DFT results

ordered CdSe₀.₂₅S₀.₇₅ (No. 166) / r2SCAN / magnetic moment 0.00 μB per atom
ZnS (No. 63) / rev-vdW-DF2 / magnetic moment 0.00 μB per atom
Ta9Au2 (R-3m) / r2SCAN / density 17.18 g/cm³ / energy above competing phases 170 meV/atom / cohesive energy 6.99 eV/atom / states at Fermi level 1.13 per eV per atom
Eu₄Hf₁₃N₂₁ (No. 12) / r2SCAN / density 10.97 g/cm³ / energy above competing phases 21 meV/atom / cohesive energy 6.85 eV/atom / states at Fermi level 0.34 per eV per atom